First-principles data

[ωB97M-V/SMD//B3LYP-D4] the aqueous cleavage of the Si-N bond of Si(NH2)2(OH)-NHSiH3 (a cluster model of silicon nitride) by OH⁻, 4 further explicit waters, etchant at 1 mol/L, associative path (remark: this method missed its lab check): ΔG(INT4) vs. separated reactants (adduct, 25 °C) = 28.1 kJ mol⁻¹, ΔG for forming the fifth intermediate, an adduct, from the separate reactants at 25 °C = 28.3 kJ mol⁻¹, G_rel of the 6th TS (Si–N bond scission, T = 25 °C, zero at separated reactants) = 28.4 kJ mol⁻¹, Gibbs free energy of the product complex relative to the separated reactants at 25 °C = -27.4 kJ mol⁻¹